Calculated properties

compound; space group; case; functional; remark; result
boron nitride; No. 216; C(N)–O(N), charge +1, spin 1/2, about C1 symmetry, nucleus: N with 4 B at 1.56 to 1.59 Å, 2.51 Å from the atom with the most spin; r2SCAN on HSE06 geometries; in a test radical the isotropic part was over 25% off the all-electron value; "isotropic ¹⁴N hyperfine coupling a 6.22 MHz; axial ¹⁴N hyperfine coupling b (A∥ = a + 2b) 3.16 MHz"
β-Si3N4; P63/m; Ag on Si's site, charge 0, spin 3/2, about Cs symmetry, nucleus: N with 2 Si at 1.73 Å and 1 Ag at 1.97 Å, with the most spin; r2SCAN on HSE06 geometries; in a test radical the isotropic part was over 25% off the all-electron value; "isotropic ¹⁴N hyperfine coupling a 20.8 MHz; axial ¹⁴N hyperfine coupling b (A∥ = a + 2b) -6.25 MHz"
wurtzite GaN; P63mc; Cd on Ga's site next to interstitial Ga, charge +1, spin 1/2, about Cs symmetry, nucleus: N with 5 Ga at 2.00 to 2.17 Å, 2.02 Å from the atom with the most spin, mean of 2 alike; hybrid DFT (HSE06); this charge is never the stable one; "isotropic ¹⁴N hyperfine coupling a 34.2 MHz; axial ¹⁴N hyperfine coupling b (A∥ = a + 2b) 2.80 MHz; quadrupole coupling eQVzz/h of ¹⁴N 0.70 MHz; field-gradient asymmetry η 0.32; net spin on the atom (in its Voronoi cell) 0.061 electrons; net s spin on the atom (in its PAW sphere) 0.011 electrons"
wurtzite aluminum nitride; No. 186; Mg(Al)–S(N), charge +1, spin 1/2, about Cs symmetry, nucleus: N with 4 Al at 1.87 to 1.90 Å, 2.92 Å from the atom with the most spin, mean of 2 alike; r2SCAN on HSE06 geometries; in a test radical the isotropic part was over 25% off the all-electron value; "isotropic ¹⁴N hyperfine coupling a 2.71 MHz; axial ¹⁴N hyperfine coupling b (A∥ = a + 2b) 2.83 MHz"
sinoite (disilicon dinitride oxide); -; N(O)–N(O), charge +1, spin 1/2, about Cs symmetry, nucleus: N with 3 Si at 1.70 to 1.73 Å, 2.75 Å from the atom with the most spin, mean of 2 alike; DD-PBE0 on HSE06 geometries; -; "isotropic ¹⁴N hyperfine coupling a 2.62 MHz; axial ¹⁴N hyperfine coupling b (A∥ = a + 2b) 0.89 MHz; quadrupole coupling eQVzz/h of ¹⁴N -2.35 MHz; net spin on the atom (in its Voronoi cell) 0.013 electrons"